First-principles data

formula & functional & minimum interfacial distance [Å] & interface dipole Δ [eV] \\
\hline
ZrPtGe(001)/Ag$_3$AsS$_4$(010) stack & r²SCAN+rVV10 & 2.48 & -0.513 \\
RhSi(100)/MgTi$_2$O$_5$(001) stack & r²SCAN+rVV10 & 1.74 & 2.25 \\
NiB(111)/Bi$_4$O$_7$(110) stack & r²SCAN+rVV10 & 1.28 & 1.45 \\
NbPd$_3$(001)/CaMg$_2$Sb$_2$(0001) stack & r²SCAN+rVV10 & 2.45 & 1.70 \\
In(110)/MgCO$_3$(10$\bar{1}$4) stack & r²SCAN+rVV10 & 2.83 & 0.232 \\
Sr$_3$SnO(100)/MgGeAs$_2$(100) stack & r²SCAN+rVV10 & 1.97 & -0.853 \\
Cmcm CrB(010) on I4/mmm Ca4Sb2O(001) & r²SCAN+rVV10 & 2.49 & 1.13 \\
Nb$_2$GaC(0001)/cubic CdS(111)A stack & r²SCAN+rVV10 & 2.46 & 0.538 \\
P6/mmm YSi2(10-10) on I4mm BaSrTi2O6(110) [perovskite (100)] & r²SCAN+rVV10 & 1.81 & 0.249 \\
Ag$_2$F(01$\bar{1}$1)/HfSe$_3$(001) stack & r²SCAN+rVV10 & 2.73 & -0.596 \\
PtCoO$_2$(0001)/LaInO$_3$(110) stack, fit 2 & r²SCAN+rVV10 & 1.97 & 0.639 \\
Fm-3m TaN(100) on P-3m1 Mg3Sb2(0001), fit 2 & r²SCAN+rVV10 & 2.08 & 0.0499 \\
Ru(0001)/CaZn$_2$P$_2$(0001) stack & r²SCAN+rVV10 & 2.46 & 1.35 \\
Cs(110)/TlBiS$_2$(10$\bar{1}$4) stack & r²SCAN+rVV10 & 3.26 & -1.41 \\
HfN(100)/SiO$_2$(110) (I$\bar{4}$2d) stack & r²SCAN+rVV10 & 2.00 & -1.84 \\
Ag(100)/Y$_2$SiO$_5$(10$\bar{1}$) stack & r²SCAN+rVV10 & 2.29 & 0.0529 \\